Calculated properties

HSE run on Bi₂SbS₂ (C2/m), ε_biax = +4.5% in the (001) plane, all other strains zero finished: mean nearest-neighbor separation = 2.609 Å, d_min(Sb–first shell) = 2.829 Å, first-shell Sb bond distance (max.) = 3.922 Å
TM run on HPC-Bi₂O₃ finished: reciprocal of the direction-averaged inverse hole effective mass = 2.031 m₀